Calculated properties

Within DFT-PBEsol, Al$_3$As$_2$Sb (space group P3m1) is found to have a lowest zone-center optical phonon frequency (negative if imaginary) of 50.37 cm⁻¹. Ag$_3$Ga (space group Pm$\bar{3}$m) ((111)-plane biaxial strain: -0.8%) was studied in PET-OMat-S (machine-learned potential), where its lowest zone-center optical phonon frequency (negative if imaginary) equals 80.63 cm⁻¹. Within HSE12s, NbNiSn (space group F$\bar{4}$3m) is found to have a lowest zone-center optical phonon frequency (negative if imaginary) of 201.3 cm⁻¹. Within DFT-PBEsol, MgZn$_2$O$_3$ (space group Cmc2$_1$) is found to have a lowest zone-center optical phonon frequency (negative if imaginary) of 103.3 cm⁻¹, an ε$_∞$ (isotropic average) of 4.084 and a polarization-averaged long-wavelength refractive index of 2.021. ordered Ga$_{0.5}$Al$_{0.5}$P$_{0.25}$Sb$_{0.75}$ (space group P3m1) was studied in PET-MAD-S 1.6 (machine-learned potential), where its lowest zone-center optical phonon frequency (negative if imaginary) equals 44.10 cm⁻¹, its average κ$_L$ at 300 K equals 21.72 W/mK, its phonon thermal conductivity perpendicular to the c-axis at 300 K equals 25.22 W/mK, its lattice thermal conductivity in the c direction at 300 K equals 14.71 W/mK and its isotropic average of the lattice thermal conductivity tensor at 300 K in the absence of isotopic disorder equals 22.07 W/mK. Within DFT-PBEsol, Y$_3$Ag$_2$Al (space group P$\bar{3}$m1) is found to have a lowest zone-center optical phonon frequency (negative if imaginary) of 55.30 cm⁻¹, a phonon-limited in-plane resistivity ρ$_{ab}$ at 300 K of 47.40 μΩ·cm, an e-ph resistivity at 300 K (I ∥ c) of 75.42 μΩ·cm, an electron-phonon coupling constant λ of 0.277 and an electron MFP at 300 K of 5.161 nm. Within PET-OMAD-S (machine-learned potential), Y$_2$ZrScP$_2$ (space group Immm) ((001)-plane biaxial strain: -0.8%) is found to have a lowest zone-center optical phonon frequency (negative if imaginary) of 128.5 cm⁻¹. CeSeH (space group P6$_3$/mmc) was studied in MACE-MPA-0 (machine-learned potential), where its lowest zone-center optical phonon frequency (negative if imaginary) equals 93.54 cm⁻¹. Within DFT-PBEsol, SrRhGe$_3$ (space group I4mm) (pressure: 7.5 GPa) is found to have a lowest zone-center optical phonon frequency (negative if imaginary) of 108.9 cm⁻¹. Within hybrid DFT (HSE06), Y4P3Sb (space group Cmmm) is found to have a lowest zone-center optical phonon frequency (negative if imaginary) of 95.63 cm⁻¹. BaTa$_2$S$_6$ (space group P$\bar{3}$1m) was studied in DFT (r2SCAN), where its lowest zone-center optical phonon frequency (negative if imaginary) equals -58.88 cm⁻¹. Within PET-OMat-S (machine-learned potential), tetragonal AISe is found to have a lowest zone-center optical phonon frequency (negative if imaginary) of 28.47 cm⁻¹.